## H/Si(100)-(2×1) with H-Si-Si-H dimers, etch step (*Si)2(*SiH)Si• + HBr(g) → (*Si)2(*SiH)SiBr + H(g) (the dangling bond taking Br from HBr), computational cell spanning 1.18 nm² in the surface plane
r2SCAN+rVV10 results
zero-point energy correction to the barrier relative to the adsorbed reactant: -0.09 eV
zero-point energy difference, transition state minus isolated reactants: -0.12 eV
ΔZPE for reactant adsorption: -0.03 eV
change in zero-point energy from isolated reactants to isolated products: -0.13 eV

## wurtzite AlN (No. 186), C_N-B_Al pair, charge +2, spin 1/2, about Cs symmetry, nucleus: Al with 4 N at 1.86 to 2.02 Å, 3.13 Å from the atom with the most spin, mean of 2 alike
DD-PBE0 on HSE06 geometries results
aluminum-27 nuclear quadrupole coupling eQV_zz/h: 7.63 MHz
net spin within the atom's Voronoi cell: 0.016 electrons

## bare Rh(111), band of the symmetric Rh-C stretch of CH bonded to two C and Rh (mixed with the skeletal bend at CH bonded to two C and Rh; 2 modes per cell) at the reacting site before the step C5H5* + H* → CpH (earlier: CpH dissociates at a bond to H), 1.0 nm² cell
GGA-PBEsol results
remark: such values missed their lab check in r2SCAN+rVV10
intensity-weighted harmonic frequency ΣI_iω_i/ΣI_i: 374 cm^-1

## reaction Pt(CH2)(CH3)2(Cp)* → Pt(CH3)2(Cp)* + CH2* on Pt(111)
r2SCAN+rVV10//rev-vdW-DF2 results
remark: this method puts whole depositions too far uphill; an adsorbate's ring lies on the surface, and has nearly left its metal
reaction energy E_rxn, non-interacting separate adsorbates: -0.60 eV

## α-cristobalite SiO2 (101) with silanol number α_OH = 4.9 nm⁻² (single silanols), C atom (bonded to 3 H and C; one of 6 alike) of intact adsorbed Al(iPr)3, surface concentration Γ = 0.61 nm⁻²
r2SCAN ΔSCF on r2SCAN+rVV10 geometries results
remark: its lab check passed, but had no case like this
BE(C 1s) relative to E_vac of the surface prior to adsorption (single-line experimental calibration): 289.22 eV

## 4H-SiC, Zn_Si defect, at a hexagonal (h) Si lattice site, total spin moment 1 μB in the -1 charge state and 0 μB in the -2 charge state
r²SCAN results
remark: such barriers missed their lab check, and real ones can be far lower
classical thermal barrier for electron capture from the 1D configuration-coordinate model, starting charge state -1: 1.00 eV
Marcus electron-capture barrier, q = -1: 1.71 eV
Marcus activation energy for hole capture by the defect in charge state -2: 0.48 eV

## clean Cu(100), ordered monolayer of the alcohol C8H18O (R-OH → RO* + ½ H2, R = octyl), areal density 4.51 nm⁻², 2-molecule supercell
BEEF-vdW on rev-vdW-DF2 geometries results
remark: not checked against measurements
per-molecule reaction energy ΔE_r (from the uncoated surface and gaseous reactant, ΔE_r < 0 favorable): -0.65 eV
bare-substrate work function: 4.73 eV

## reaction Cu(CH3CH(CH2)CH3)* + H* → Cu* + CH3CH(CH3)CH3* on Al/Cu-terminated η2-CuAl(001) (axes b < c < a)
rev-vdW-DF2 results
remark: this method puts whole depositions too far uphill
reaction energy E_rxn, non-interacting separate adsorbates: 0.04 eV

## hydrogen interstitial (H_i) in amorphous In-Nb oxide with In:Nb = 5:1, charge: +1, geometry: hydroxyl, O–In: 2.20 Å, O–Nb: 2.20 Å, H to next O: 1.84 Å
r²SCAN results
remark: a learned potential made the glass; this method's wavenumbers just missed their lab check
harmonic vibrational frequency of the O-H stretch: 3479 cm^-1
O–H bond length: 0.978 angstrom
Bader charge on H: 0.60 e

## A-La2O3, Zr_La-Y_La pair, charge 0, spin 1/2, about Cs symmetry, nucleus: Zr with 5 O at 2.06 to 2.13 Å, part of the defect and with the most spin
DD-PBE0 on HSE06 geometries results
remark: this charge is never the stable one; the isotropic part lacks core polarization
⁹¹Zr dipolar hyperfine term T (A∥ = a_iso + 2T): -7.12 MHz

## hydroxylated m-ZrO2(001) (7.5 bridging OH nm⁻²) after exchange of 3.7 OH nm⁻² for Cl, reaction OH(surface) + 1/2 Cl2(g) → Cl(surface) + 1/2 O2(g) + 1/2 H2(g), simulation cell with a 1.07 nm² cross-section parallel to the surface
RPBE//r2SCAN+rVV10 results
remark: not checked against measurements
coverage-averaged reaction energy, 0 → this coverage: 1.40 eV

## Ge–Ge bond oxidation in GeH2(GeH3)-GeH3 (a germanium cluster model) by HOCl in aqueous solution, etchant conc. 1 M, single-step oxidation, 3 added explicit H₂O
r2SCAN-D4/SMD//B3LYP-D4 results
remark: this method missed its lab check; the change with temperature is unreliable; B3LYP-D4 and ωB97M-V disagree, so the saddle may be misplaced; only the oxidant's O transfer was searched, and its Cl transfer may be much faster; ωB97M-V's barriers for Ge and SiGe are far above those from measured etch rates
log10 of the Eyring rate constant per bond (s⁻¹) at 80 °C and 1 M etchant: -1.4

## amorphous InZnO_x (In/Zn = 5/1), O atom (neighbours In at 2.10 Å (which has 5 O), In at 2.11 Å (6 O), In at 2.14 Å (5 O), In at 2.34 Å (6 O); 2.11 Å from the defect) at an O vacancy (charge +2; the missing O was bonded to 4 In; nearest metals In at 2.1 Å, In at 2.4 Å, In at 2.6 Å, In at 3.1 Å and In at 3.1 Å)
HSE06 ΔSCF on r2SCAN geometries results
remark: not checked against measurements; a learned potential made the glass; without the cell's charged background, about 0.2 eV higher per unit of positive charge
O 1s core-level shift (CLS) from the mean O binding energy in the pristine film: 0.76 eV

## TiN (No. 225), vacancy-mediated migration of Sb, substitutional on the N site, paired with V_N
RPBE on r2SCAN geometries results
remark: not checked against measurements
solute–vacancy binding energy (positive = attractive): 0.26 eV

## bixbyite In2O3 (Ia-3), Si on In's site next to Zn on In's site, charge +1, spin 1/2, on the In site with 6 O at a mean 2.19 Å and the In site with 6 O at a mean 2.19 Å, about C1 symmetry, nucleus: Si with 4 O at 1.65 to 1.68 Å, part of the defect, 2.63 Å from the atom with the most spin
PBEsol on HSE06 geometries results
remark: a lower, rearranged state exists
net spin within the atom's Voronoi cell: -0.005 electrons

## Bi/W(110) (single adatom)
GGA-PBEsol results
remark: the same calculation in r2SCAN+rVV10 missed its lab check on metal adatoms
adatom binding energy relative to the free atom (negative = bound): -4.743 eV

## aqueous [La(C4H3O6)(H2O)6], tricapped trigonal prismatic, singlet, ligand bound by 1 alcohol O, 1 alcohol OH and 1 carboxyl O, protonated at coordinated alcohol O; ligand, in any protonation state: L-tartrate
ωB97M-V/SMD//B3LYP-D4 with no outer waters results
HOMO level: -8.823 eV
energy of the lowest unoccupied molecular orbital (which may be diffuse): 0.362 eV
ΔG_solv (implicit solvent): -541.2 kJ/mol
molecular dipole moment: 41.77 D

## an extra O atom in amorphous TaB2, mean over cells, most stable site half filled in equilibrium with ideal triplet O2 gas
r²SCAN results
remark: not checked against measurements; a most stable site has a host atom moved to another place, and a lower one may have been missed; a learned potential made the glass
log₁₀(P_gas/1 bar) at T = 25 °C: -72.7
log₁₀(P_gas/1 bar) at T = 100 °C: -56.1
log₁₀(P_gas/1 bar) at T = 400 °C: -26.8

## zinc and tungsten co-doped GaN, rocksalt phase, at 37.5% and 12.5% of the cation sites, respectively, fully relaxed, single Ga24Zn18W6N48 SQS
r2SCAN+rVV10 results
remark: this method missed its lab check; a structure has almost no gap, so the k-mesh may be too coarse
energy referenced to the wurtzite polymorph: 462.1 meV per formula unit

## Ti diffusion along the coincidence interface of Cu(111) with bcc Ta(110), matched at 14:10 surface cells, rotated by 10.2°, Ta strained by 3.1% and -2.7%
GGA-PBEsol results
remark: the same calculation in r2SCAN missed its lab check; an idealized interface
energy of Ti in the substitutional position above its ground-state configuration there: 0.00 eV
energy of the Ti–vacancy pair on the Cu lattice sites above the Ti ground-state configuration there: 0.56 eV

## Si segregant at the O-terminated Rh(111)/SiO2(0001) coincidence interface (SiO2 as α-quartz), Γ = 1/0.81 atoms/nm², 13:4 interface supercell, twisted by 13.9°, SiO2 lattice strained -1.5% and -1.5%
RPBE results
remark: the same calculation in r2SCAN missed its lab check; an idealized interface, with no sites tried inside the SiO2; may depend strongly on the coverage; the fracture surfaces are metastable; the bare oxygen-rich face may have a lower form
Rice-Wang strengthening energy per solute atom (positive = strengthening, negative = embrittling), solute remaining on the Rh surface: 2.02 eV

## tetragonal perovskite TiBaO3, Li_Ba defect, μ_i = μ_i(pure element) for every species
HSE06 results
remark: the perfect host is probably unstable at 0 K; not checked against measurements
formation energy for E_F in the middle of the band gap: 3.60 eV
preferred defect charge q with the electron chemical potential at mid-gap: -1 e
formation energy at the VBM for charge state +1: 3.91 eV
formation energy at the VBM for charge state -1: 5.27 eV

## first saddle point along the Si–O bond-breaking path for SiF3-OSi(OH)3 (SiO2 cluster model) + F⁻ in water, 4 further explicit waters, etchant at 1 mol/L, associative path; at this point: Si-F forms
B3LYP-D4/C-PCM results
d(Si–O) for the bond to the leaving group: 1.577 angstrom
imag. freq. (abs. value): 48 cm^-1
incipient Si–F bond length: 2.693 angstrom
angle of the bond being formed to the leaving-group bond: 79 °

## monoclinic (P21/c) Hf0.5Zr0.5O2 with Gd on 6.25% of the cation sites, Ge on 3.12% of the cation sites and compensating vacancies on 1.56% of the O sites, stress-free, one quasi-random Zr15Hf14Gd2GeO63 cell
r2SCAN+rVV10 results
⟨Z*⟩ of Gd: 3.98 e
⟨Z*⟩ of Hf: 5.14 e
⟨Z*⟩ of Zr: 5.23 e
⟨Z*⟩ of Ge: 4.00 e
⟨Z*⟩ of O: -2.58 e

## rutile TiO2 with 2 W for Ti and 1 Ti vacancy in 16 formula units, lowest arrangement found, stress-free, space group Fmmm, the ideal rutile cell's axes a ≤ b
LDA results
remark: not checked against measurements; functionals disagree on whether it's polar; undoped rutile TiO2 comes out much too soft; includes local shifts around the defects
P_ionic from formal oxidation states: 0.0 μC/cm²

## anatase-type TiO2 with Ti-site co-doping by 1 Zn and 2 Sb per 16 formula units, lowest-energy config. found, stress = 0, SG C2, ideal anatase axes, a ≤ b, single domain, const. strain, T = 0 K
r2SCAN+rVV10 with PBEsol's Born charges and ε∞ results
remark: this method missed its lab check
avg. static dielectric constant κ: 37.8
static ε_r (E ∥ a): 45.3
total (electronic + ionic) dielectric constant along b: 45.3
static k value in the c direction: 22.9

## bare rutile SnO2(110), ordered monolayer of the sulfonic acid C18H38O3S (R-SO3H → RSO3* + H*, R = octadecyl, H* on a surface anion), 4.66 molecules per nm², 2 per cell
rev-vdW-DF2 results
remark: this kind of calculation missed its lab check; sensitive to the slab's thickness; such tilts were far too large; not every molecule is bonded to the surface
mean θ_tilt (tail axis to surface normal): 37.5 °

## the gas-phase dissociative electron attachment e⁻ + YCl2(OSiMe3) → YCl2 + OSiMe3⁻
B2GP-PLYP-D3(BJ)//ωB97X-D3(BJ) results
remark: not checked against measurements
thermodynamic energy threshold E_thr at 0 K: 2.90 eV

## ordered Ga0.5Al0.5Sb (No. 115), Nb_Ga defect, alloy with an ordered atomic arrangement
r2SCAN+rVV10 with HSE06 band edges results
remark: spin-orbit coupling matters here, and is left out; less sure for a partly filled d or f shell; a charge may not be stable
(+1/0) CTL above the VBM: 0.08 eV
donor ionization energy (+1/0): 1.01 eV

## amorphous 1:1:2 indium-gallium-zinc oxide, O atom (bonded to 1 In, 1 Ga and 1 Zn; 3.41 Å from the defect) at interstitial H (charge -1; as H on metal; nearest metals Zn at 1.6 Å, Ga at 1.7 Å, Ga at 3.5 Å, In at 3.5 Å and In at 3.6 Å)
LAK on r2SCAN geometries results
remark: such values missed their lab check; a learned potential made the glass; usually not the lowest form at this charge
¹⁷O C_Q: 4.41 MHz

## fluorinated monoclinic HfO2(-111) with a surface F density of 18.3 × 10¹⁴ cm⁻², Co atom (bonded to 7 C) of intact adsorbed CoCp(CO)2, surface concentration Γ = 0.76 nm⁻²
PBEsol ΔSCF on r2SCAN+rVV10 geometries results
remark: not checked against measurements; the surface is metastable, as it has a lower form; a bond of the surface opens; less sure for a transition metal in a compound
core-level cobalt 2p3/2 binding-energy shift relative to Co bonded to 7 C in gaseous CoCp(CO)2: 0.36 eV

## amorphous Ta2O5 bearing 4.7 OH groups per square nanometer, C atom (in C6H19N3OTa; bonded to 3 H and N; one of 6 alike) of the adsorbed product of the step O-Ta(NMe2)4* + H2O → O-Ta(NMe2)3(OH)* + HNMe2 (earlier: Ta(NMe2)5 binds at O-H and loses NMe2 as HNMe2), surface concentration Γ = 0.79 nm⁻²
PBEsol ΔSCF on r2SCAN+rVV10 geometries results
remark: not checked against measurements; one small patch, and a learned potential made the glass; the surface is metastable, as it has a lower form; the product may have lower forms
C 1s XPS binding-energy shift relative to C bonded to 3 H and N in gas-phase pentakis(dimethylamino)tantalum: -0.42 eV